Al2O3 on Al0.25Ga0.75N(0001), Al atom (bonded to 5 O at 1.80 to 2.08 Å; 1.9 Å from the defect's centre; 2.9 Å into the amorphous Al2O3 from the interface at the Ga face (0001) of Al0.25Ga0.75N) at an O vacancy (charge 0; 3.0 Å into the amorphous Al2O3 from the interface at the Ga face (0001) of Al0.25Ga0.75N) in a stack
functional: HSE06 ΔSCF
remark: atoms' shifts narrowly missed their lab check; one small model of the interface; the glass has partly ordered; the frozen core made Al's shifts 12% off in test molecules; includes this model's interface dipole
core-level Al 2p binding-energy shift (relative to the mean line inside the Al0.25Ga0.75N without the defect): -0.08 eV